DFT results

Q: What does transition-state theory on HSE06-D3(BJ)//r2SCAN+rVV10 give for the reaction N-Zr(NH2)(NMe2)2* + NH3 → N-Zr(NH2)2(NMe2)* + HNMe2 (co-reactant's ligand exchange; following N-H* + Zr(NMe2)4 → N-Zr(NMe2)3* + HNMe2 and then N-Zr(NMe2)3* + NH3 → N-Zr(NH2)(NMe2)2* + HNMe2; the grafted Zr is bonded to one NH and one NH2 of the surface) on β-Si$_{3}$N$_{4}$(0001) surface with 6.0 NH$_{2}$/nm² and 6.0 NH/nm² (1.50 nm² cell) (remark: r2SCAN+rVV10 missed its lab check on barriers; the products lie above the transition state)?
A: The log10 of the rate constant (s⁻¹) for reaction from the adsorbed state at 300 °C is 6.8 and the log10 of the rate constant (s⁻¹) for reaction from the adsorbed state at 400 °C is 7.7.

Task: estimate the transition-state theory on ωB97M-V//r2SCAN+rVV10 result for the reaction AlMe2(OiPr) → AlMe(OiPr)* + Me* (dissociative adsorption) on bare (10-10) surface of wurtzite ZnO (1.34 nm² cell) (remark: r2SCAN+rVV10 missed its lab check on barriers).
Answer: log10 of the rate constant in s⁻¹ from the adsorbed state at 100 °C 9.2, log10 of the rate constant in s⁻¹ from the adsorbed state at 200 °C 9.9, log10 of the rate constant in s⁻¹ from the adsorbed state at 300 °C 10.3 and log10 of the rate constant in s⁻¹ from the adsorbed state at 400 °C 10.6

Task: estimate the transition-state theory on RPBE//r2SCAN+rVV10 result for the reaction H* + H* → H2(g) (recombinative desorption) at two neighbouring top atoms (Ga-H and Ga-H) on H-terminated In$_{0.25}$Ga$_{0.75}$N(0001) (H on three top atoms in four, 1.11 nm² cell) (remark: r2SCAN+rVV10 missed its lab check on barriers; one random arrangement of the alloy).
Answer: log k (base 10, s⁻¹), 700 °C 3.6, log k (base 10, s⁻¹), 900 °C 5.5 and log k (base 10, s⁻¹), 1100 °C 6.9

Q: What does transition-state theory on rev-vdW-DF2//r2SCAN+rVV10 give for the reaction Si-H* + PO(OMe)3 → Si-PO(OMe)2* + MeOH (ligand exchange on a hydrogen-ended surface) on Si(100)-(2×1), with one H on each dimer atom (1.18 nm² cell) (remark: not checked against measurements)?
A: The log10 of the rate constant (s⁻¹) for reaction from the adsorbed state at 100 °C is -21.2, the log10 of the rate constant (s⁻¹) for reaction from the adsorbed state at 200 °C is -14.0, the log10 of the rate constant (s⁻¹) for reaction from the adsorbed state at 300 °C is -9.4 and the log10 of the rate constant (s⁻¹) for reaction from the adsorbed state at 400 °C is -6.1.

Q: What does transition-state theory on rev-vdW-DF2//r2SCAN+rVV10 give for the reaction O-H* + O-TiBr3* → (O)2TiBr2* + HBr (later ligand exchange; following O-H* + TiBr4 → O-TiBr3* + HBr; the grafted Ti is bonded to one O and one OH of the surface) on hydroxylated (001) surface of anatase TiO$_{2}$, bearing 4.7 terminal OH groups per square nanometre (1.28 nm² cell) (remark: r2SCAN+rVV10 missed its lab check on barriers)?
A: The log k (base 10, s⁻¹), 100 °C is 8.2, the log k (base 10, s⁻¹), 200 °C is 9.1, the log k (base 10, s⁻¹), 300 °C is 9.7 and the log k (base 10, s⁻¹), 400 °C is 10.1.

Q: What does transition-state theory on r2SCAN+rVV10 give for the reaction PH2* → PH* + H* (decomposition of an adsorbed fragment; the group's H moves to a surface Si atom that is bonded to its site) at the two atoms of one dimer (Si-PH2 and bare Si) on otherwise H-saturated 3C-SiC(001)-2×1 slab (1.52 nm² cell) (remark: this method missed its lab check on barriers; the reference surface relaxed to a lower form)?
A: The log k (base 10, s⁻¹), 1100 °C is 9.5, the log k (base 10, s⁻¹), 1350 °C is 10.0 and the log k (base 10, s⁻¹), 1600 °C is 10.5.

Task: estimate the transition-state theory on RPBE//r2SCAN+rVV10 result for the etch step *OH + *OH → *O + H2O(g) (H2O forming from OH and a neighbouring OH; once the site has reacted with 2 HCl) on pristine (001) facet of monoclinic-phase ZrO$_{2}$ (1.07 nm² cell) (remark: not checked against measurements; the initial surface may have a lower form; the surface is metastable, as it has a lower form).
Answer: log10 of the first-order rate constant (s⁻¹) for crossing the reaction barrier at 25 °C -4.5, log10 of the first-order rate constant (s⁻¹) for crossing the reaction barrier at 250 °C 3.0 and log10 of the first-order rate constant (s⁻¹) for crossing the reaction barrier at 600 °C 7.0

Q: What does transition-state theory on RPBE//r2SCAN+rVV10 give for the reaction Et* + H* → C2H6 (ligand's removal by adsorbed hydrogen; following C2H6 → Et* + H*) on pristine Ta(110) surface (1.23 nm² cell) (remark: not checked against measurements)?
A: The log k (base 10, s⁻¹), 100 °C is -9.0, the log k (base 10, s⁻¹), 200 °C is -4.1, the log k (base 10, s⁻¹), 300 °C is -1.0 and the log k (base 10, s⁻¹), 400 °C is 1.2.

Q: What does transition-state theory on r2SCAN+rVV10 give for the reaction C5H5* + H* → CpH (ligand's removal by adsorbed hydrogen; following CpH → C5H5* + H*) on pristine Cu(111) surface (0.88 nm² cell) (remark: not checked against measurements; the products lie above the transition state)?
A: The log k (base 10, s⁻¹), 100 °C is -2.3, the log k (base 10, s⁻¹), 200 °C is 0.9, the log k (base 10, s⁻¹), 300 °C is 3.0 and the log k (base 10, s⁻¹), 400 °C is 4.5.

Task: estimate the transition-state theory on HSE06-D3(BJ)//r2SCAN+rVV10 with a ωB97M-V cluster correction result for the reaction Ge-O-H* + Sn(NMe2)4 → Ge-O-Sn(NMe2)3* + HNMe2 (next cycle's ligand exchange; following O-H* + GeCl4 → O-GeCl3* + HCl and then O-GeCl3* + H2O → O-GeCl2(OH)* + HCl and then O-GeCl2(OH)* + H2O → O-GeCl(OH)2* + HCl and then O-GeCl(OH)2* + H2O → O-Ge(OH)3* + HCl; the grafted Ge is bonded to one O of the surface) on α-cristobalite SiO$_{2}$(101) slab with 4.9 single Si–OH groups per square nanometer of surface (1.63 nm² cell) (remark: r2SCAN+rVV10 missed its lab check on barriers; a lower path may exist).
Answer: log10 of the rate constant (s⁻¹) for reaction from the adsorbed state at 100 °C 6.7, log10 of the rate constant (s⁻¹) for reaction from the adsorbed state at 200 °C 8.0, log10 of the rate constant (s⁻¹) for reaction from the adsorbed state at 300 °C 8.8 and log10 of the rate constant (s⁻¹) for reaction from the adsorbed state at 400 °C 9.4

Q: What does transition-state theory on r2SCAN+rVV10 give for the reaction C2H5* + H* → C2H6(g) (recombinative desorption) at the two atoms of one dimer (Ga-C2H5 and As-H) on otherwise clean GaAs(001)–c(4 × 4)-α (the dimer is the middle one of its block, 1.28 nm² cell) (remark: this method missed its lab check on barriers; the surface rearranged as it relaxed)?
A: The log k (base 10, s⁻¹), 400 °C is 2.6, the log k (base 10, s⁻¹), 550 °C is 4.5 and the log k (base 10, s⁻¹), 700 °C is 5.8.

Task: estimate the transition-state theory on r2SCAN+rVV10 result for the reaction O-H* + TiCl4 → O-TiCl3* + HCl (first ligand exchange) on hydroxylated monoclinic HfO$_{2}$ (001) with a bridging OH density of 7.6 nm⁻² (1.06 nm² cell) (remark: this method missed its lab check on barriers; a lower path may exist).
Answer: log10 of the rate constant (s⁻¹) for reaction from the adsorbed state at 100 °C -8.2, log10 of the rate constant (s⁻¹) for reaction from the adsorbed state at 200 °C -3.6, log10 of the rate constant (s⁻¹) for reaction from the adsorbed state at 300 °C -0.6 and log10 of the rate constant (s⁻¹) for reaction from the adsorbed state at 400 °C 1.4